First-principles data

- NiAl2O4 (space group Imma): r²SCAN+U density 4.43 g/cm³, energy above competing phases 60 meV/atom [measured: NiAl2O4 (Fd-3m): density = 4.45 g/cm³ (293 K)]
- YSeF (space group Pnma): r²SCAN+D4 magnetic moment 0.00 μB/atom
- XeCl2 (space group Ibam): r²SCAN+D3 formation energy -0.15 eV/atom
- Ruddlesden-Popper Ba2PbO4: r2SCAN meta-GGA formation energy -2.22 eV/atom